{"compound": "Si-I", "system": "C on a lattice site complexed with S on a lattice site, charge +1, spin 1/2, about C3v symmetry, nucleus: S with 3 Si at 2.30 to 2.31 Å, part of the defect, 3.21 Å from the atom with the most spin", "method": "DD-PBE0 on HSE06 geometries", "remark": "sensitive to the k-mesh", "e²Qq/h of ³³S [MHz]": 23.6, "net unpaired spin inside the atomic Voronoi polyhedron [electrons]": 0.016}